First-principles data

Calculations on Zn substituting for B in LaBS3 [C2/m] (1 in 8) with DFT (LDA) (remark: doubtful: it includes the strain energy of another functional's geometry) yield a ΔE_sub of 1.06 eV. With DFT (r2SCAN), we obtain for the Ag(Zn) defect in kesterite Cu₂ZnGeS₄ (1/4 substitution) a ΔE_sub of 1.77 eV.